Calculated properties

When Zr$_{4}$RhGe in I422, tetragonal is calculated with r2SCAN+SOC, the density of states within about 0.4 eV of the Fermi level is 0.936 states/eV per atom.